Simulation summary

[DFT-HSE06] LiCa2RuO6 in P21/c, #14, neutral vacancy on the Ca sublattice, supercell size: 40 atoms, reference: pure elements (remark: doubtful: it includes the strain energy of another functional's geometry): formation energy = 8.94 eV
[r2SCAN+D3(BJ)] ordered CdIn0.5Al1.5O4 in Cm, #8, Au substituting for Cd (site 2 of 2), 1 in every 4 substituted (remark: doubtful): calculated maximum bandgap in the neighbourhood of the Fermi energy = 1.059 eV
[PET-OMat-S (machine-learned potential)] ScZnIn2 in P4/mmm, #123, neutral vacancy on the In sublattice, supercell size: 32 atoms, reference: pure elements: formation energy = 1.06 eV
[DFT-PBEsol] Cd5ZnS2Se4 in P31m, #157: Debye temperature derived from elastic moduli = 203.3 K
[DFT-r2SCAN] Y4Au3Zn in P4/mmm, (110) surface, 10.1 Å film: nearest-neighbor distance averaged over all atoms = 2.964 Å, film thickness measured between the outermost atomic centers = 7.667 Å, minimum interatomic distance = 2.930 Å
[DFT (LDA)] Zr5Zn4Ga(1 1 0) in P4/mmm, #123, slab thickness = 6.5 Å: N(E) within ~0.2 eV of EF = 1.024 states/eV per atom
[DFT-PBEsol] Sc3FeGa3Sn2 in P-62m, #189: lowest zone-centre optic mode frequency (negative when imaginary) = 102.6 cm⁻¹
[DFT-HSE06] Ti4Au4AlTl3 in P-43m, #215: volume = 20.5 A^3/atom
[DFT-r2SCAN] SrMg2Rh in R3m, #160, Ca substituting for Mg (site 1 of 2), 1 in every 16 substituted: unit cell dimension a = 4.610 Å, cell parameter along the c axis = 17.04 Å, doped-site bond distance d_avg, averaged over the 6 nearest neighbours = 3.008 Å, volumetric strain based on volume per atom = 0.635 %
[SevenNet-l3i5 (machine-learned potential)] Au8Sn in I4/mmm, #139: C11 = 116.4 GPa, C12 = 116.0 GPa, C13 = 110.6 GPa, C33 = 126.3 GPa, C44 = 0.24 GPa
[DFT-r2SCAN] ZrSe2Cl2, F substituting for Cl in a sheet, 8.33% F doping: E_vac − E_VBM = 6.12 eV
[DFT (LDA)] Mg3CdZn2S6 in R3m, #160, neutral vacancy on the Zn sublattice (site 1 of 2), supercell size: 48 atoms, reference: pure elements (remark: doubtful: it includes the strain energy of another functional's geometry): formation energy = 4.47 eV